- beta-bismuth(I) iodide, +2.4% (100) biaxial strain: r2SCAN+D3(BJ) strain energy per atom 4.499 meV per atom, half-trace of the in-plane stress tensor (compression negative) 0.715 GPa
- Ge5SiN8 [Pm, monoclinic], +1% strain applied along the [010] axis: MACE-MPA-0 (machine-learned potential) strain energy per atom 1.181 meV per atom, uniaxial stress (+ tensile, − compressive) 3.072 GPa
- CdMgS2 [R3m, rhombohedral], +1.5% (0001) biaxial strain: AM05 strain energy per atom 3.272 meV per atom, half-trace of the in-plane stress tensor (compression negative) 1.417 GPa
- Mg3ZnO4 [R3m], +2% biaxial strain in the (0001) plane, other dimensions held: PBE strain energy per atom 8.564 meV per atom, half-trace of the in-plane stress tensor (compression negative) 7.045 GPa
- β-PbO2 [P42/mnm], +1.6% uniaxial strain along [110]: WC strain energy per atom 2.007 meV per atom, uniaxial stress (+ tensile, − compressive) 2.702 GPa
- CdPSe3, 2D form, ε_biax = +4% in plane: PET-MAD-S 1.6+D3(BJ) (machine-learned potential) strain energy per atom 23.50 meV per atom, average in-plane stress (tensile positive) 2.374 N/m
- MgCu2TiO4 [C2/m, monoclinic], +2% (100) biaxial strain: PET-MAD-S 1.6 (machine-learned potential) strain energy per atom 6.252 meV per atom, half-trace of the in-plane stress tensor (compression negative) 4.293 GPa
- TiO2 (titania) [P3221, trigonal], +0.8% (0001) biaxial strain: PBE+D2 strain energy per atom 0.433 meV per atom, half-trace of the in-plane stress tensor (compression negative) 0.522 GPa
- 2H-tungsten(IV) selenide, ε_biax = +2% in the (0001) plane, all other strains zero: rev-vdW-DF2 strain energy per atom 11.42 meV per atom, half-trace of the in-plane stress tensor (compression negative) 4.190 GPa
- GeSi2O6 [C2], +4.5% shear strain between [010] and [100]: r2SCAN (remark: doubtful: it includes the strain energy of another functional's geometry) strain energy per atom 2.455 meV per atom
- SnGeTe2 [R-3m], +1.6% biaxial strain in the (0001) plane, other dimensions held: PBEsol strain energy per atom 4.914 meV per atom, half-trace of the in-plane stress tensor (compression negative) 1.750 GPa
- Sn2TiTaO6 [Pmm2, orthorhombic], -1% (001) biaxial strain: SevenNet-l3i5 (machine-learned potential) strain energy per atom 2.090 meV per atom, half-trace of the in-plane stress tensor (compression negative) -2.456 GPa
- In2AlP2As [P3m1, trigonal], +3% (0001) biaxial strain: GFN1-xTB (tight binding) strain energy per atom 14.86 meV per atom, half-trace of the in-plane stress tensor (compression negative) 3.256 GPa
- In5GaN6 [P31m, trigonal], uniaxial [1-100] strain of +3%, laterally clamped: PET-OMAD-S (machine-learned potential) strain energy per atom 8.824 meV per atom, uniaxial stress (+ tensile, − compressive) 6.279 GPa
- ZrMoC2 [R-3m], -3.6% uniaxial strain along [0001]: CHGNet 0.3.0 (machine-learned potential) strain energy per atom 7.104 meV per atom, uniaxial stress (+ tensile, − compressive) -5.227 GPa
- cristobalite-like boron orthophosphate, +0.5% strain applied along the [100] axis: r2SCAN strain energy per atom -0.035 meV per atom, uniaxial stress (+ tensile, − compressive) 0.618 GPa